Cr at the Σ3 (112)[1-10] symmetric tilt grain boundary in fcc Cu, most stable site, one solute atom per 0.63 nm² | r2SCAN | nearest Cu neighbor distance of the Cr solute: 2.51 Å | Bader charge of the Cr solute: 0.78 e | Hirshfeld magnetic moment of the Cr solute: 3.56 Bohr magnetons | volume of the Voronoi polyhedron around the Cr solute: 13.1 Å^3